Computed values

Compound; Space group; Functional; Remark; Result
orthorhombic LaYRu4Si4; Cmmm; r2SCAN; -; net magnetization 0.00 μ_B/atom
rhombohedral Ca7Ge2S6; R-3m; r2SCAN; -; formation energy per atom -2.06 eV/atom
monoclinic PbCdBr4; P2/c; r2SCAN+rVV10; -; atomic volume 30.7 Å3/atom
monoclinic B3AsP2(33-1) surface; Cc; r2SCAN+rVV10; -; surface energy per unit area 2.13 J/m2
triclinic Ca5Mn11BeZnP12; P1; r2SCAN; -; net magnetization 0.00 μ_B/atom
monoclinic Ac2MgHfTe6; P21/c; DD-RSH-CAM with spin-orbit coupling; -; calculated energy gap 1.16 eV
hexagonal LiNi5Sn3(10-10) surface; P63/mcm; r2SCAN; on the LiNiSn side of (10−10), C next to Ni, O to Li and Sn; "r²SCAN barrier height ΔE‡ for dissociating adsorbed CO2 0.57 eV; r2SCAN final-state (FS) energy of CO2 split into neighbouring adsorbates -1.17 eV"
monoclinic Fe2Si2O7; C2/m; r2SCAN+U; -; formation energy per atom -2.43 eV/atom